Computed values

compound; symmetry; case; method; remark; static εr; experimental value
CaLa2SnO6; R3; -; DFT (r2SCAN); -; 24.9; -
BaPdO3; P63mc; -1.2% uniaxial strain along [11-20]; DFT (r2SCAN); -; 14.9; -
Sc4Se3STe2; C2; +2% biaxial strain parallel to (010); DFT (r2SCAN); doubtful; 22.3; -
Sr2AuBiO6; C2/m; -; DFT (PBEsol); -; 17.3; -
Rb2NaInF6; I4/m; +1.2% biaxial strain parallel to (110); DFT (PBEsol); doubtful: the cell may not be fully relaxed; 9.6; -
AgAlSiSe4; I-4; under uniaxial strain of +2% in the [001] direction; DFT (PBEsol); -; 9.8; -
Ba4Hf3ZrO12; P4/mmm; -; DFT (r2SCAN); -; 42.7; -
RbPdO6Br; P312; -; r2SCAN+D3(BJ)-ATM; -; 8.1; -
MgAg2SiS4; P-42m; -; DFT (PBEsol); -; 8.4; -
Mg3ZnTi2O8; R-3m; -; DFT (PBEsol); -; 11.4; -
Al5PAs3Sb; R3m; -; DFT (PBEsol); doubtful; 11.9; -
RbIBr2; R-3m; -; DFT (r2SCAN); -; 5.4; -
MgCdGe2P3As; P1; -; DFT (PBEsol); doubtful; 14.1; -
Zr2GeSiO8; C2/m; -; DFT (PBEsol); doubtful; 28.0; -
MgGa2Se4; I-4; -; DFT (r2SCAN); -; 8.7; -
alpha-V2O5; Pmmn; +1% (001) biaxial strain, out-of-plane dimension fixed; DFT (r2SCAN); -; 18.2; unstrained V2O5 (Pmmn): static permittivity 13.84